Calculated properties

| Formula | Symmetry | Method | Result |
|---|---|---|---|
| tetragonal Ca₂AuSb | I4₁/amd, no. 141 | r2SCAN+rVV10 | ΔEf -0.88 eV/atom |
| Mn2Au | P6222 | r2SCAN | magnetic moment 0.00 μ_B/atom |
| hexagonal Be₃NbN₃ | P6₃/mmc, no. 194 | r2SCAN | density 4.85 g/cm³; energy above the convex hull of competing phases 160 meV/atom; E_coh 5.69 eV/atom |
| tetragonal SrCu₃O₄ | P4/mmm, no. 123 | r2SCAN+rVV10 | G 47 GPa; modulus of elasticity 122 GPa |
| trigonal CoU₂O₆ | P321, no. 150 | HSE06 | V/N 13.3 A^3/atom |
| ZrNI | P4/nmm | HSE06 | calculated E_gap 2.71 eV |
| orthorhombic CsYHgF₆ | Pmmm, no. 47 | r2SCAN | density 4.42 g/cm³; energy above the convex hull of competing phases 137 meV/atom; E_coh 4.26 eV/atom |
| cubic Ce₂FeGa₆ | Fm3̄m, no. 225 | r2SCAN | density 7.22 g/cm³; energy above the convex hull of competing phases 18 meV/atom; E_coh 3.83 eV/atom; total DOS at the Fermi energy 0.50 per eV per atom |